First-principles data

r²SCAN+rVV10 with HSE06 band edges predicts that F-43m AlP(111)A deposited on R-3m YOF(0001) has a valence band offset of AlP with respect to YOF of 3.53 eV and a conduction band offset of AlP with respect to YOF of -0.861 eV.
r²SCAN+rVV10 with HSE06 band edges predicts that F-43m ZnS(110) deposited on F-43m CdTe(110) has a valence band offset of ZnS with respect to CdTe of -0.995 eV and a conduction band offset of ZnS with respect to CdTe of 1.12 eV.